First-principles data

MgZnC2N4 (space group P2/m) | vdW-DF2 | mixing energy relative to MgCN2 and ZnCN2 in the R-3m structure: -0.682 meV atom⁻¹